DFT results

Q: What does DFT-PBEsol give for Hf2GeTiO8 (space group Cmm2) (remark: doubtful: two programs disagree under PBEsol)?
A: The static dielectric constant ε_0 is 49.0.

Q: What does DFT-PBEsol give for orthorhombic ordered CaSe0.25Te0.75 (space group Cmmm, No. 65) ([010] axis strained by +3%, remaining dimensions unchanged)?
A: The static dielectric constant ε_0 is 14.0.

Task: estimate the DFT-PBEsol result for orthorhombic Sc3As2Se (space group Immm, No. 71) (remark: without LO-TO splitting).
Answer: ω_max(Γ) 262 cm⁻¹

Task: estimate the MACE-MPA-0 (machine-learned potential) result for tetragonal Ca2SrTi2O7 (space group I4/mmm, No. 139) (remark: without LO-TO splitting).
Answer: ω_max(Γ) 689 cm⁻¹

Q: What does DFT (r2SCAN) give for triclinic BaPtS6 (space group P-1, No. 2)?
A: The cell volume per atom is 30.1 Å^3/atom.

Q: What does DFT-PBEsol give for hexagonal Ca3BAsO3 (space group P63/mmc, No. 194) (remark: without LO-TO splitting)?
A: The ω_max(Γ) is 1286 cm⁻¹.

Q: What does DFT (r2SCAN) give for tetragonal Zr2AgAl (space group I4/mmm, No. 139)?
A: The theoretical density is 6.728 g cm⁻³, the mean distance to the closest neighbouring atom is 2.992 Å, the lattice parameter a is 4.386 Å, the length of lattice vector c is 8.142 Å and the average Ag-site bond length (12 nearest neighbors) is 3.029 Å.

Q: What does EAM (force field) give for rhombohedral Pt5Pd3 (space group R-3m, No. 166)?
A: The polycrystalline shear modulus in the Voigt-Reuss-Hill approximation is 65.14 GPa, the E_Hill is 181.3 GPa, the elastic constant C11 is 382.4 GPa, the elastic constant C12 is 237.9 GPa, the elastic constant C13 is 221.9 GPa and the elastic constant C33 is 377.7 GPa.